Simulation summary

Formula	Symmetry	System	Functional	Result
V3CrIn2C2	P3m1	-	r²SCAN	shortest Cr–C bond length 1.99 angstrom; shortest V–C bond length 2.03 angstrom; shortest V–In bond length 2.91 angstrom
In2Zn4Zr3	C2/m	-	r²SCAN	5p-projected electron count per In site in the occupied bands 3.0; indium 5p band centre (filled states only, Fermi level at zero) -2.70 eV
IrY3O6	R-3	-	r2SCAN shifted to the HSE06 gap	n(0) 2.07; high-frequency relative permittivity 4.27; 589 nm refractive index 2.11; long-wavelength birefringence 0.057; optical birefringence at 589 nm 0.063; Abbe no. 33
Al9Ni2Y3	Immm	-	r²SCAN	Fermi-level density of states 0.37 per eV per atom
SnPt9Ti2	P4/mmm	-	r²SCAN	Fermi-level density of states g(E_F) in the presence of SOC 0.25 per eV per atom
Sc8C3NS3	R-3m	-	r²SCAN	second-order elastic constant C11 261 GPa; second-order elastic constant C12 67.7 GPa; second-order elastic constant C13 63.1 GPa; second-order elastic constant C33 229 GPa; second-order elastic constant C44 95.8 GPa; second-order elastic constant C14 -12.8 GPa
Cu2NiInS4	I-42m	-	r²SCAN	orbital-resolved DOS at E_F for Cu 3d (eV⁻¹ per Cu atom) 0.22; orbital-resolved DOS at E_F for Ni 3d (eV⁻¹ per Ni atom) 0.56; orbital-resolved DOS at E_F for In 5s (eV⁻¹ per In atom) 0.012; orbital-resolved DOS at E_F for In 5p (eV⁻¹ per In atom) 0.028; orbital-resolved DOS at E_F for S 3p (eV⁻¹ per S atom) 0.20
KFrBr2	R-3m	-	r2SCAN+rVV10	ΔE_hull 40 meV per atom; ρ_calc 4.19 g/cm³; spin-orbit-corrected formation energy per atom -1.945 eV per atom
CuIrS2	C2/m	-	r²SCAN	calculated logarithmic volume derivative of the minimum direct bandgap 0.46 eV; inverse volume compressibility 116 GPa
Pt5LaSi2	Immm	-	r²SCAN	bandgap calculated with spin–orbit coupling (SOC) 0.00 eV
MnNiSbO6	P-31c	-	r2SCAN+U	magnetic moment 0.00 Bohr magnetons per atom
RuCeGe3	Pm-3n	-	r²SCAN	magnetic moment 0.00 Bohr magnetons per atom
Sn5Pd2Ba	Immm	-	r²SCAN	spectral reflectance R(λ) at 450 nm 61 %; spectral reflectance R(λ) at 550 nm 66 %; spectral reflectance R(λ) at 633 nm 69 %; spectral reflectance R(λ) at 650 nm 69 %
ordered Cs0.5Na0.5NO3	C2/c	-	r2SCAN + SOC	spin splitting ΔE_VB 0.00 meV; coefficient α of the SOC-induced valence-band spin splitting 0.00 eV Å; SOC-induced conduction-band spin splitting 0.00 meV; conduction-band spin-splitting constant α 0.00 eV Å
IrNi2W	Pmmn	-	r²SCAN	ε_2^inter(3 eV) 28; ε_2^inter(5 eV) 9.4
NbCr4Ga	F-43m	-	r²SCAN	second-order elastic constant C11 334 GPa; second-order elastic constant C12 167 GPa; second-order elastic constant C44 107 GPa
Pt2MoTa	I4/mmm	-	r²SCAN	spontaneous magnetization 0.075 T; spin polarization P at the Fermi energy 18 %
YbCaI4	P2/m	-	HSE06	calculated minimum vertical gap between the valence and conduction bands 3.01 eV; bandgap calculated with spin–orbit coupling (SOC) 2.40 eV; calculated direct band gap with SOC 2.40 eV
MgCdCr4Se8	F-43m	-	r²SCAN	spin splitting between the valence band edges 0.10 eV; opposite-spin conduction band edge above the CBM 0.34 eV
Pt5NiFe6	Immm	-	r²SCAN	average Bader volume per Fe atom 10.2 Å³; average Bader volume per Ni atom 11.6 Å³; average Bader volume per Pt atom 17.8 Å³
Sn2Ru3Sc3Si	P-62m	99Ru Mössbauer resonance	r²SCAN	Ru isomer shift relative to Ru metal -0.42 mm/s; quadrupole coupling eQV_zz at the Ru site 0.41 mm/s; EFG V_zz (Ru) 5.30 ×10²¹ V/m²; η of the EFG at Ru 0.17
PaLiICl4	C2/m	-	HSE06	calculated minimum vertical gap between the valence and conduction bands 3.01 eV
CuSeS	P2/m	-	r²SCAN	mean Bader effective charge Q_B of Cu 0.60 e; mean Bader effective charge Q_B of Se -0.23 e; mean Bader effective charge Q_B of S -0.36 e
In5Mg3Ba2	P-4m2	-	r²SCAN	color coordinate L* 79; a* coordinate in CIELAB color space 2; CIELAB b* 2; chroma C* 3